{"formula": "sphalerite (ZnS)", "case": "H atom occupying a S lattice site", "xc": "HSE", "shortest H–Zn separation, defect charge +1 [angstrom]": 1.80, "hydrogen displacement from the lattice site in the +1 charge state [angstrom]": 0.67, "shortest H–Zn separation, defect charge -1 [angstrom]": 1.71, "hydrogen displacement from the lattice site in the -1 charge state [angstrom]": 1.30}